Simulation summary

Compound	Case	Functional	Remark	Result
near-interface C_O plus H in an a-Al2O3/a-InGa3Zn2O8 stack	1.8 Å from interface 1 on the amorphous InGa3Zn2O8 side	r2SCAN	one site in one model; a metastable level in HSE06; the glass itself may hold the carrier; includes a wider rearrangement of the stack; its depth differs with its charge; the same calculation in HSE06 missed its lab check	+2/+1 CTL referenced to the VBM of amorphous InGa3Zn2O8 1.04 eV
N replacing O near the interface of an amorphous HfO2 layer on amorphous InGa3Zn2O8	at a depth of 1.5 Å in amorphous InGa3Zn2O8 from interface 1, with 2 Ga and 1 Hf nearest neighbors	HSE06	one site in one model; one charge is only metastable; the glass itself may hold the carrier; includes a wider rearrangement of the stack; not converged with the cell's size; this method missed its lab check	+1/0 CTL referenced to the VBM of amorphous InGa3Zn2O8 3.43 eV; E_CBM(a-InGa3Zn2O8) − ε(+1/0) -0.57 eV; +1/0 CTL referenced to the VBM of amorphous HfO2 2.92 eV; E_CBM(a-HfO2) − ε(+1/0) 2.64 eV